{"formula": "Pb2SnCdTe4", "sg": "R3m", "case": "R3m order with 20% unlike pairs", "xc": "PET-OMAD-S (machine-learned potential)", "energy relative to the ordered R-3m structure [meV atom⁻¹]": -1.338}